La2Si [C2/m]
functional: r2SCAN
ω_p: 0.84 eV
root-mean-square Fermi velocity: 1.83 ×10⁵ m/s
resistivity–mean free path product (ρλ): 139 ×10⁻¹⁶ Ω m²
lowest plasma frequency ω_p: 0.75 eV
largest principal value of ω_p: 0.91 eV
resistivity–mean free path product along the best axis: 122 ×10⁻¹⁶ Ω m²

Hf6ON2 [P-31m]
functional: r2SCAN
ω_p: 2.59 eV
root-mean-square Fermi velocity: 2.45 ×10⁵ m/s
resistivity–mean free path product (ρλ): 19.8 ×10⁻¹⁶ Ω m²
lowest plasma frequency ω_p: 2.50 eV
largest principal value of ω_p: 2.63 eV
resistivity–mean free path product along the best axis: 19.7 ×10⁻¹⁶ Ω m²

Co3Si4 [C2/m]
functional: r2SCAN
ω_p: 3.88 eV
root-mean-square Fermi velocity: 3.51 ×10⁵ m/s
resistivity–mean free path product (ρλ): 12.5 ×10⁻¹⁶ Ω m²
lowest plasma frequency ω_p: 2.66 eV
largest principal value of ω_p: 4.97 eV
resistivity–mean free path product along the best axis: 7.85 ×10⁻¹⁶ Ω m²

SrAg2Au4 [I4/mmm]
functional: r2SCAN
ω_p: 5.34 eV
root-mean-square Fermi velocity: 8.29 ×10⁵ m/s
resistivity–mean free path product (ρλ): 15.2 ×10⁻¹⁶ Ω m²
lowest plasma frequency ω_p: 4.93 eV
largest principal value of ω_p: 5.53 eV
resistivity–mean free path product along the best axis: 14.8 ×10⁻¹⁶ Ω m²

DyCoC [P42/mmc]
functional: r2SCAN
ω_p: 0.90 eV
root-mean-square Fermi velocity: 1.49 ×10⁵ m/s
resistivity–mean free path product (ρλ): 95.6 ×10⁻¹⁶ Ω m²
lowest plasma frequency ω_p: 0.77 eV
largest principal value of ω_p: 0.96 eV
resistivity–mean free path product along the best axis: 87.7 ×10⁻¹⁶ Ω m²

Y3Ni2Cu4 [C2/m]
functional: r2SCAN
ω_p: 4.26 eV
root-mean-square Fermi velocity: 4.10 ×10⁵ m/s
resistivity–mean free path product (ρλ): 12.3 ×10⁻¹⁶ Ω m²
lowest plasma frequency ω_p: 3.59 eV
largest principal value of ω_p: 4.77 eV
resistivity–mean free path product along the best axis: 10.4 ×10⁻¹⁶ Ω m²

La3Mg3IrAu2 [P-62m]
functional: r2SCAN
ω_p: 3.67 eV
root-mean-square Fermi velocity: 4.06 ×10⁵ m/s
resistivity–mean free path product (ρλ): 15.5 ×10⁻¹⁶ Ω m²
lowest plasma frequency ω_p: 3.18 eV
largest principal value of ω_p: 4.49 eV
resistivity–mean free path product along the best axis: 10.7 ×10⁻¹⁶ Ω m²

BaZnSn [P-6m2]
functional: r2SCAN
ω_p: 1.54 eV
root-mean-square Fermi velocity: 3.05 ×10⁵ m/s
resistivity–mean free path product (ρλ): 84.5 ×10⁻¹⁶ Ω m²
lowest plasma frequency ω_p: 0.85 eV
largest principal value of ω_p: 1.79 eV
resistivity–mean free path product along the best axis: 69.2 ×10⁻¹⁶ Ω m²

SrMg2Ir2B [P4/mmm]
functional: r2SCAN
ω_p: 3.77 eV
root-mean-square Fermi velocity: 4.44 ×10⁵ m/s
resistivity–mean free path product (ρλ): 18.2 ×10⁻¹⁶ Ω m²
lowest plasma frequency ω_p: 3.67 eV
largest principal value of ω_p: 3.98 eV
resistivity–mean free path product along the best axis: 17.8 ×10⁻¹⁶ Ω m²

Ta2PtSe4S2 [C2/m]
functional: r2SCAN+rVV10
ω_p: 2.09 eV
root-mean-square Fermi velocity: 4.94 ×10⁵ m/s
resistivity–mean free path product (ρλ): 59.0 ×10⁻¹⁶ Ω m²
lowest plasma frequency ω_p: 0.26 eV
largest principal value of ω_p: 3.49 eV
resistivity–mean free path product along the best axis: 21.8 ×10⁻¹⁶ Ω m²

Mn4Ni15Si [P4/mmm]
functional: r2SCAN
ω_p: 4.30 eV
root-mean-square Fermi velocity: 4.16 ×10⁵ m/s
resistivity–mean free path product (ρλ): 13.2 ×10⁻¹⁶ Ω m²
lowest plasma frequency ω_p: 3.82 eV
largest principal value of ω_p: 4.52 eV
resistivity–mean free path product along the best axis: 11.3 ×10⁻¹⁶ Ω m²

ScTaRu [I4/mmm]
functional: r2SCAN
ω_p: 2.84 eV
root-mean-square Fermi velocity: 2.82 ×10⁵ m/s
resistivity–mean free path product (ρλ): 21.0 ×10⁻¹⁶ Ω m²
lowest plasma frequency ω_p: 1.59 eV
largest principal value of ω_p: 3.29 eV
resistivity–mean free path product along the best axis: 16.3 ×10⁻¹⁶ Ω m²